formula; theory; remark; result
the gas-phase reaction BHI2 → BHI + I; ωB97M(2)//PBE0-D3(BJ); not checked against measurements; bond strength as the dissociation enthalpy at T = 298 K 346.4 kJ/mol
gas-phase reaction La(NHtBu)3 → La(NHtBu)2 + NHtBu; PBE0-D3(BJ); not checked against measurements; "bond strength as the dissociation enthalpy at T = 298 K 354.7 kJ/mol; reaction entropy at 298 K and 1 bar 205 J/(mol K)"